At the DFT-r2SCAN level, the copper–zinc complex (Cu_Zn–Zn_i) in ZnO (q = +1) (remark: such values missed their lab check, which had only other elements) shows an initial-state Zn 2p core-level binding energy shift relative to the pristine crystal for an atom 1.1 Å from the defect center of 1.58 eV, a Zn 2p ΔBE (initial state, defective minus perfect crystal, 2-atom average at 3.1 Å from the defect center) of 0.66 eV, an initial-state Zn 2p core-level binding energy shift relative to the pristine crystal for an atom 3.2 Å from the defect center of 0.74 eV, an initial-state Zn 2p core-level binding energy shift relative to the pristine crystal for an atom 3.4 Å from the defect center of 0.31 eV, an initial-state Zn 2p core-level binding energy shift relative to the pristine crystal, averaged over 2 atoms at 3.5 Å from the defect center (lower value of 2 inequivalent site types at that distance) of 0.76 eV and a Zn 2p BE shift vs. defect-free bulk in the initial-state approximation (single atom 3.5 Å from the defect centre, higher-valued of 2 environments at this distance) of 0.89 eV.
According to DFT-r2SCAN, the aluminum–tin complex (Al_Ga–Sn_Ga) in InGaZnO4 in P2/m (Ga/Zn row ordering, q = +1) (remark: such values missed their lab check, which had only other elements) has an initial-state Zn 2p core-level binding energy shift relative to the pristine crystal for an atom 2.8 Å from the defect center of 0.58 eV, an initial-state Ga 2p core-level binding energy shift relative to the pristine crystal for an atom 3.5 Å from the defect center of 0.32 eV, an initial-state Ga 2p core-level binding energy shift relative to the pristine crystal for an atom 3.6 Å from the defect center of 0.56 eV, an initial-state Zn 2p core-level binding energy shift relative to the pristine crystal for an atom 4.2 Å from the defect center of 0.27 eV, an initial-state Zn 2p core-level binding energy shift relative to the pristine crystal for an atom 4.4 Å from the defect center of 0.51 eV and an initial-state Ga 2p core-level binding energy shift relative to the pristine crystal for an atom 4.9 Å from the defect center of 0.18 eV.